{"compound": "GeNb₂O₆", "space_group": "Cc", "method": "DFT-r2SCAN", "elastic constant (C44) [GPa]": 82.2, "elastic constant (C55) [GPa]": 53.6, "elastic constant (C66) [GPa]": 57.6, "elastic constant (C15) [GPa]": 14.0, "elastic constant (C25) [GPa]": 8.5, "elastic constant (C35) [GPa]": 19.3}
{"compound": "Y2Mg3Ag4", "space_group": "P-3m1", "method": "DFT-r2SCAN", "elastic constant (C11) [GPa]": 102, "elastic constant (C12) [GPa]": 50.6, "elastic constant (C13) [GPa]": 48.9, "elastic constant (C33) [GPa]": 82.0, "elastic constant (C44) [GPa]": 13.6, "elastic constant (C14) [GPa]": 13.5}
{"compound": "Ni3Zn2Si", "space_group": "Cmmm", "method": "DFT-r2SCAN", "elastic constant (C11) [GPa]": 291, "elastic constant (C12) [GPa]": 78.3, "elastic constant (C13) [GPa]": 172, "elastic constant (C22) [GPa]": 280, "elastic constant (C23) [GPa]": 169, "elastic constant (C33) [GPa]": 177}
{"compound": "CuIrCo₂Hf₄", "space_group": "R-3m", "method": "DFT-r2SCAN", "elastic constant (C11) [GPa]": 270, "elastic constant (C12) [GPa]": 116, "elastic constant (C13) [GPa]": 107, "elastic constant (C33) [GPa]": 275, "elastic constant (C44) [GPa]": 68.3, "elastic constant (C14) [GPa]": -8.4}
{"compound": "BaPdO₅As", "space_group": "C2/c", "method": "DFT-r2SCAN", "elastic constant (C46) [GPa]": -6.6}
{"compound": "ZnZr₂Si₂", "space_group": "C2/m", "method": "DFT-r2SCAN", "elastic constant (C11) [GPa]": 251, "elastic constant (C12) [GPa]": 89.7, "elastic constant (C13) [GPa]": 56.1, "elastic constant (C22) [GPa]": 235, "elastic constant (C23) [GPa]": 104, "elastic constant (C33) [GPa]": 268}
{"compound": "ordered Ta₁.₅Nb₁.₅W", "space_group": "Pmmm", "method": "DFT-r2SCAN", "elastic constant (C11) [GPa]": 282, "elastic constant (C12) [GPa]": 201, "elastic constant (C13) [GPa]": 174, "elastic constant (C22) [GPa]": 287, "elastic constant (C23) [GPa]": 164, "elastic constant (C33) [GPa]": 309}
{"compound": "Y2NiRu", "space_group": "Fm-3m", "method": "DFT-r2SCAN", "elastic constant (C11) [GPa]": 174, "elastic constant (C12) [GPa]": 63.5, "elastic constant (C44) [GPa]": 44.9}
{"compound": "Ca₃P₄", "space_group": "Fdd2", "method": "DFT-r2SCAN", "elastic constant (C44) [GPa]": 38.3, "elastic constant (C55) [GPa]": 31.2, "elastic constant (C66) [GPa]": 36.5}
{"compound": "Pt₃CoGe₄", "space_group": "Pm", "method": "DFT-r2SCAN", "elastic constant (C44) [GPa]": 78.2, "elastic constant (C55) [GPa]": 95.0, "elastic constant (C66) [GPa]": 77.4, "elastic constant (C15) [GPa]": 0.3, "elastic constant (C25) [GPa]": -7.6, "elastic constant (C35) [GPa]": -3.1}
{"compound": "Ir₂Y₂Ca", "space_group": "P4/mbm", "method": "DFT-r2SCAN", "elastic constant (C11) [GPa]": 132, "elastic constant (C12) [GPa]": 68.5, "elastic constant (C13) [GPa]": 82.2, "elastic constant (C33) [GPa]": 111, "elastic constant (C44) [GPa]": 34.5, "elastic constant (C66) [GPa]": 37.4}
{"compound": "Be₁₃Th", "space_group": "Fm-3c", "method": "DFT-r2SCAN", "elastic constant (C11) [GPa]": 285, "elastic constant (C12) [GPa]": 36.6, "elastic constant (C44) [GPa]": 129}